compound & space group & case & method & result \\
\hline
(100) Ga$_{2}$AlSb$_{3}$ surface & Imm2 & 4.4 Å film & HSEsol & ionization energy 5.43 eV \\
ZrO2 & P42/nmc & - & PBEsol & electron effective mass 0.76 electron masses \\